Computed values

rock-salt HfC in Fm-3m, (110) surface, 4.9 Å film; PBE (remark: doubtful: it includes the strain energy of another functional's geometry); surface energy γ: 3.80 J/m^2 [experiment: HfC (phase not stated): mean surface energy = 1.825 J/m² (1773 K, multiphase equilibrium)]
LiFeAs in P4/nmm, Cd substituting for Li, 1 in 8; PBE (remark: doubtful); a-axis length: 3.805 Å; cell length c: 6.187 Å; average distance from the dopant site to its 9 nearest neighbors: 2.849 Å; change in average atomic volume: 2.431 %